Simulation summary

- reaction (Cp)* → cyclo[CCHCHCHCH]* + H* on Si-terminated NiSi2(111) precovered with 5.2 CH3 per nm², in-plane cell area 1.15 nm²: harmonic transition-state theory on r²SCAN+rVV10//rev-vdW-DF2 (remark: the same calculation in rev-vdW-DF2 missed its lab check on clean surfaces' barriers) log10 of the forward rate coefficient in s⁻¹ at 200 °C 1.7, log10 of the forward rate coefficient in s⁻¹ at 300 °C 3.5, log10 of the forward rate coefficient in s⁻¹ at 400 °C 4.8, common logarithm of the rate constant of the back reaction in s⁻¹ per site, at 300 °C and unit coverages 2.0
- elementary step Al(CH₃CH(CH₂)CH₃)2* + ZrI₄* → Al(CH₃CH(CH₂)CH₃)2I* + ZrI₃* over the Al-terminated D023 ZrAl₃(110) slab: harmonic transition-state theory on rev-vdW-DF2 (remark: this method missed its lab check on barriers; close to its periodic image, so may depend on the cell's size) log10 of the forward rate constant in s⁻¹ at 200 °C, per site at unit coverages 6.5, log10 of the forward rate constant in s⁻¹ at 300 °C, per site at unit coverages 7.6, log10 of the forward rate constant in s⁻¹ at 400 °C, per site at unit coverages 8.3, common logarithm of the rate constant of the back reaction in s⁻¹ per site, at 300 °C and unit coverages 11.4
- CoH(PF₃)₄* → CoH(PF₃)₃* + PF₃* on the Co/Si-terminated CoSi(100) surface with 20.5 preadsorbed Co atoms/nm², in-plane cell area 1.56 nm²: harmonic transition-state theory on rev-vdW-DF2 (remark: this method missed its lab check on clean surfaces' barriers; it may split as it lands; the path may rise further; only an estimate, as no saddle converged; may be too fast, as any rise to the separated fragments isn't counted; further bonds break past the saddle) log10 of the forward rate coefficient in s⁻¹ at 200 °C 9.1, log10 of the forward rate coefficient in s⁻¹ at 300 °C 9.8, log10 of the forward rate coefficient in s⁻¹ at 400 °C 10.3
- step AlH₂* + CuI* → AlH₂I* + Cu* on θ-CuAl₂(101) terminated by Al/Cu: harmonic transition-state theory on rev-vdW-DF2 (remark: this method missed its lab check on barriers) log10 of the forward rate constant in s⁻¹ at 200 °C, per site at unit coverages 9.5, log10 of the forward rate constant in s⁻¹ at 300 °C, per site at unit coverages 10.0, log10 of the forward rate constant in s⁻¹ at 400 °C, per site at unit coverages 10.3, common logarithm of the rate constant of the back reaction in s⁻¹ per site, at 300 °C and unit coverages 11.2